DFT results

zinc-blende CdSe (space group F-43m), -1.5% uniaxial strain along [111] | DFT-PBEsol | energy relative to the unstrained cell 1.178 meV/atom | uniaxial stress, positive in tension -0.862 GPa
NiAs-type PtSn (space group P63/mmc), -1.5% biaxial strain in the (0001) plane | PET-OMat-S (machine-learned potential) | energy relative to the unstrained cell 5.610 meV/atom | mean in-plane stress, positive in tension -2.878 GPa
rhombohedral graphite (C) (space group R-3m), -2.4% biaxial strain in the (0001) plane | DFT (LDA) | energy relative to the unstrained cell 43.38 meV/atom | mean in-plane stress, positive in tension -35.40 GPa
GeSi₂ (space group No. 164), (0001) plane strained biaxially by -3% | Tersoff (force field) | energy relative to the unstrained cell 25.16 meV/atom | mean in-plane stress, positive in tension -6.657 GPa
Ba₂LaTaO₆ (space group No. 148), (101̄0) biaxial strain, ε_∥ = +2.4%, ε_⊥ = 0 | DFT (r2SCAN) | energy relative to the unstrained cell 15.17 meV/atom | mean in-plane stress, positive in tension 6.108 GPa
BiAsO4 (space group I41/a), -1.5% biaxial strain in the (110) plane, other dimensions held | PET-OMat-S (machine-learned potential) | energy relative to the unstrained cell 5.500 meV/atom | mean in-plane stress, positive in tension -4.702 GPa
NaScBi₂O₆ (space group No. 146), (0001) plane strained biaxially by -3% | DFT-PBEsol | energy relative to the unstrained cell 17.09 meV/atom | mean in-plane stress, positive in tension -6.566 GPa
Zr₄P₂Se₃S (space group No. 6), under uniaxial strain of -2.25% in the [100] direction | r²SCAN+D3(BJ) | energy relative to the unstrained cell 5.117 meV/atom | uniaxial stress, positive in tension -3.327 GPa
hexagonal diamond Si (space group No. 194), (101̄0) plane strained biaxially by -1.5% | modified Tersoff (force field) | energy relative to the unstrained cell 6.453 meV/atom | mean in-plane stress, positive in tension -3.513 GPa
Mg₂Ga₃AlO₈ (space group No. 160), (0001) plane strained biaxially by -2.25% | DFT (r2SCAN) | energy relative to the unstrained cell 13.65 meV/atom | mean in-plane stress, positive in tension -9.969 GPa
wurtzite ZnS (space group No. 186), (101̄0) plane strained biaxially by +1% | Stillinger-Weber (force field) | energy relative to the unstrained cell 1.160 meV/atom | mean in-plane stress, positive in tension 0.915 GPa
Bi₂OS₂ (space group No. 72), under +4.5% shear between [100] and [001] | r²SCAN+D3(BJ) | energy relative to the unstrained cell 2.398 meV/atom | shear stress 0.988 GPa
MgCdS2 (space group R3m), +1.5% biaxial strain in the (0001) plane | DFT (LDA) | energy relative to the unstrained cell 3.226 meV/atom | mean in-plane stress, positive in tension 1.586 GPa
TiAu₄ (space group No. 87), (110) plane strained biaxially by +2.4% | mBEEF | energy relative to the unstrained cell 10.86 meV/atom | mean in-plane stress, positive in tension 4.167 GPa
wurtzite-kesterite Cu₂ZnSiS₄, (001) biaxial strain, ε_∥ = +1.5%, ε_⊥ = 0 | DFT (r2SCAN) | energy relative to the unstrained cell 5.049 meV/atom | mean in-plane stress, positive in tension 2.909 GPa
RbLaIn₂Cl₆ (space group No. 146), (101̄0) plane strained biaxially by -0.8% | DFT-PBEsol | energy relative to the unstrained cell 0.109 meV/atom | mean in-plane stress, positive in tension -0.064 GPa
SrRhSn (space group No. 129), under uniaxial strain of +2% in the [110] direction | MACE-MPA-0 (machine-learned potential) | energy relative to the unstrained cell 1.595 meV/atom | uniaxial stress, positive in tension 0.928 GPa
FeRu₃Ga₁₂ (space group No. 38), (001) plane strained biaxially by +3.6% | PET-MAD-S 1.6 (machine-learned potential) | energy relative to the unstrained cell 26.70 meV/atom | mean in-plane stress, positive in tension 6.660 GPa
Bi₄Sb₂S₃ (space group No. 164), (0001) plane strained biaxially by +0.75% | DFT (LDA) | energy relative to the unstrained cell 0.819 meV/atom | mean in-plane stress, positive in tension 0.725 GPa
chalcopyrite ZnSnP₂, (100) plane strained biaxially by +1.6% | DFT (r2SCAN) | energy relative to the unstrained cell 4.021 meV/atom | mean in-plane stress, positive in tension 1.746 GPa
GeSb2Te4 (space group R3m), +2.25% shear strain between [1-100] and [0001] | r²SCAN+rVV10 | energy relative to the unstrained cell 0.726 meV/atom | shear stress 0.346 GPa
GaAl₃P₂Sb₂ (space group No. 115), under uniaxial strain of +2% in the [001] direction | DFT-PBEsol | energy relative to the unstrained cell 1.891 meV/atom | uniaxial stress, positive in tension 1.278 GPa
Cd₂Zn₃Se₃Te₂ (space group No. 160), (112̄0) plane strained biaxially by -0.5% | PET-OMat-S (machine-learned potential) | energy relative to the unstrained cell 0.363 meV/atom | mean in-plane stress, positive in tension -0.414 GPa
FrK4Br5 (space group Immm), +1.2% uniaxial strain along [010] | PET-MAD-S 1.6+D3(BJ) (machine-learned potential) | energy relative to the unstrained cell 0.644 meV/atom | uniaxial stress, positive in tension 0.416 GPa